{"compound": "a shorted capacitor of wurtzite Al0.67Sc0.33N (0001) between Mo(110) electrodes", "system": "8 cation planes thick, ordered alloy with zigzag chains of the rarer cation, bcc Mo strained to fit the film, single domain, with Y in place of all the outermost cations at its top interface, at the top electrode", "method": "RPBE on r2SCAN+rVV10 geometries", "remark": "the same calculation in r2SCAN+rVV10 missed its lab check; an interface reacted; carriers spilled into the film in r2SCAN+rVV10, so barriers and fields reflect a pinned band edge, not the interface; includes any change in the interface's bonding", "electron barrier with polarization pointing away from the electrode minus that with it pointing toward the electrode [eV]": -1.93}